[r²SCAN+rVV10] trigonal Ca3S2Te [P-3m1, no. 164], temp. 300 K: frequency below which heat is carried (50%) = 72 cm-1, frequency below which heat is carried (90%) = 175 cm-1
[r²SCAN+U] rhombohedral Ni2O6SrTe [R3, no. 146], temp. 600 K: frequency below which heat is carried (50%) = 57 cm-1, frequency below which heat is carried (90%) = 140 cm-1
[r2SCAN] monoclinic gadolinium niobate [P2/c, no. 13], temp. 300 K: frequency below which heat is carried (50%) = 67 cm-1, frequency below which heat is carried (90%) = 262 cm-1
[r²SCAN+U] MnHfSb2O8 [Cmmm], at 300 K: frequency below which heat is carried (50%) = 77 cm-1, frequency below which heat is carried (90%) = 214 cm-1
[r2SCAN] rhombohedral Cu3ScS3 (copper scandium sulfide) [R-3, no. 148], temp. 300 K: frequency below which heat is carried (50%) = 46 cm-1, frequency below which heat is carried (90%) = 77 cm-1
[r²SCAN+rVV10] Ba2NiZrS5 [Cmc21], at 300 K: frequency below which heat is carried (50%) = 41 cm-1, frequency below which heat is carried (90%) = 104 cm-1
[r2SCAN] D022 vanadium trialuminide [I4/mmm, no. 139], temp. 300 K: frequency below which heat is carried (50%) = 216 cm-1, frequency below which heat is carried (90%) = 312 cm-1
[r²SCAN+rVV10] Ca3BiP [Pnma], at 300 K: frequency below which heat is carried (50%) = 107 cm-1, frequency below which heat is carried (90%) = 238 cm-1
[r2SCAN] L10 CuNi [P4/mmm, no. 123], temp. 600 K: frequency below which heat is carried (50%) = 151 cm-1, frequency below which heat is carried (90%) = 216 cm-1
[r2SCAN] KCrSe2 [R-3m], at 300 K: frequency below which heat is carried (50%) = 87 cm-1, frequency below which heat is carried (90%) = 145 cm-1
[r2SCAN] tetragonal MgGaN (magnesium gallium nitride) [P4/nmm, no. 129], temp. 300 K: frequency below which heat is carried (50%) = 95 cm-1, frequency below which heat is carried (90%) = 312 cm-1
[r2SCAN] tetragonal ordered In0.5Ga0.5N [I-42d, no. 122], temp. 600 K: frequency below which heat is carried (50%) = 83 cm-1, frequency below which heat is carried (90%) = 196 cm-1